formula & symmetry & case & functional & remark & net spin moment of the cell [μB] & largest spin moment on one atom [μB] \\
\hline
BaRhSbO₆ & P312 & palladium substituting for rhodium, 1 in 6 & PBEsol & - & 11 & 1.000 \\
In₂AlPAs₂ & P1 & neutral arsenic interstitial, 24-atom cell & PBEsol & doubtful & 0.122 & 0.022 \\